TaMo3S4Te4 [Pm] by optB88-vdW → calculated bandgap energy 0.00 eV
NaNbF3 [Imma] by HSE06 (remark: doubtful: the cells may be in different spin or electronic states, so their differences needn't come from the stated change) → calculated bandgap energy 0.00 eV